Simulation summary

gaseous cyclohexanone⁺, doublet, cation of: cyclohexanone / ωB97X-D3(BJ) / Hirshfeld charge of the oxygen atom: 0.06 e / net Hirshfeld charge on the carbon atom carrying no hydrogen atoms: 0.26 e / Hirshfeld q_min(CH₂): 0.08 e / maximum Hirshfeld partial charge among the CH₂ groups: 0.19 e / O Hirshfeld spin population: 0.59 / Hirshfeld spin population on the C atom not bonded to H: 0.08
gaseous PhCHO, name: benzaldehyde / ωB97X-D3(BJ) / Hirshfeld charge of the oxygen atom: -0.25 e / Hirshfeld q_min(CH): 0.02 e / maximum Hirshfeld partial charge among the CH groups: 0.18 e / net Hirshfeld charge on the carbon atom carrying no hydrogen atoms: -0.03 e
gaseous CHF2OCH3⁻, doublet, in loosely held pieces, anion of: difluoromethyl methyl ether / ωB97X-D3(BJ) (remark: the ion is at best metastable) / Hirshfeld charge of the oxygen atom: -0.45 e / Hirshfeld atomic charge of each F: -0.26 e / O Hirshfeld spin population: 0.00 / Hirshfeld atomic spin population of each F: 0.00
gaseous OF2, name: oxygen difluoride / ωB97X-D3(BJ) / Hirshfeld charge of the oxygen atom: 0.07 e / Hirshfeld atomic charge of each F: -0.03 e
gaseous acnac⁻, singlet, anion of: the neutral radical of the 4-methylamino-3-penten-2-onato ligand / ωB97X-D3(BJ) / Hirshfeld charge of the oxygen atom: -0.38 e
gaseous HOCl⁺, doublet, cation of: hypochlorous acid / ωB97X-D3(BJ) / Hirshfeld charge of the oxygen atom: 0.09 e / Hirshfeld charge of the hydrogen atom: 0.30 e / Hirshfeld charge of the chlorine atom: 0.62 e / O Hirshfeld spin population: 0.40 / H Hirshfeld spin population: 0.01 / Cl Hirshfeld spin population: 0.59